We ran r2SCAN+rVV10 on a neutral hydrogen interstitial (H_{i}) in Sn9Si3O16 in C222, orthorhombic (supercell size: 28 atoms, reference: pure elements) (remark: doubtful: it includes the strain energy of another functional's geometry) and found that its formation energy E_f is 1.4 eV. When neutral antisite selenium on the sulfur sublattice (Se_{S}) (next to 2 Pt and 1 Sn) in SnPtS3Se in Ima2, orthorhombic (supercell size: 24 atoms, reference: pure elements) is calculated with PBEsol, the formation energy E_f is 0.1 eV.